First-principles data

| Formula | Symmetry | System | Functional | Remark | Result | measured |
|---|---|---|---|---|---|---|
| Hf2Cr3Mn | R-3m | Ta substituting for Hf, 1 in 8 | MACE-MPA-0 (machine-learned potential) | - | substitution energy 0.00 eV | - |
| Zr2MoGe6 | C222 | (001) surface, 6.9 Å film | DFT-r2SCAN | - | work function 3.63 eV | - |
| Ag5SF4 | I4/m | (100) surface, 7.8 Å film | DFT-PBEsol | - | surface energy 0.41 J/m2 | - |
| AuIn2 | Fm-3m | Hg substituting for In, 1 in 16 | DFT-r2SCAN | - | lattice constant a 6.571 Å; mean distance from the doped site to its 4 nearest neighbours 2.901 Å; change in volume per atom 0.248 % | - |
| hafnium trisulfide | P2₁/m, monoclinic | - | DFT-r2SCAN | - | calculated widest gap near the Fermi level 1.458 eV; calculated gap between filled and empty levels 1.458 eV | optical gap = 1.95 eV (ZrSe3 type, diffuse reflectance spectroscopy) |
| mercuric fluoride | Fm3̄m, cubic | - | HSEsol | - | calculated widest gap near the Fermi level 2.713 eV; calculated gap between filled and empty levels 2.713 eV | - |
| CsHS₂O₇ | P1̄, triclinic | point defect P_O (site 7 of 7), 1 in 28 | N12-SX | - | calculated gap between filled and empty levels 2.758 eV; net spin moment of the cell 1 μB; largest spin moment on one atom 0.426 μB | - |
| Ti₄W (010) surface | P2₁/m, monoclinic | 9.1 Å film | r²SCAN+SOC | - | calculated band gap 0.00 eV | - |
| SrPdAg4 | P-6m2 | neutral Ag-on-Pd antisite, 36-atom cell, from the pure elements | DFT-HSE06 | doubtful: it includes the strain energy of another functional's geometry | defect formation energy 0.81 eV | - |
| LaBiRu₂O₆ | R3, rhombohedral | neutral point defect V_O (5-fold site), 30-atom cell, from the pure elements | SevenNet-l3i5 (machine-learned potential) | - | defect formation energy 3.52 eV | - |
| Hf₂Ta₂TeSe | Imma, orthorhombic | - | r²SCAN+SOC | - | calculated band gap 0.00 eV | - |
| Ta₄NbW₃Ir₂ | Amm2, orthorhombic | - | r²SCAN+rVV10+SOC | - | density of states within about 0.4 eV of the Fermi level 0.625 states/eV per atom | - |